First-principles data

Calculations on the (11-20) face of rhombohedral Al5As3PSb (R3m) (8.2 Å film) with PET-MAD-S 1.6+D3(BJ) (machine-learned potential) yield a surface formation energy of 0.89 J m-2.
Calculations on a neutral Hg vacancy in FePt2Hg (P4/mmm) (32-atom cell, from the pure elements) with r²SCAN (remark: doubtful: it includes the strain energy of another functional's geometry) yield an E_form of 0.05 eV.